First-principles data

Crystal  Space group  Method  Formation energy per atom [eV per atom]
hexagonal intermetallic LaAgSn  P6<sub>3</sub>mc  PET-MAD-S 1.6 (machine-learned potential)  -0.7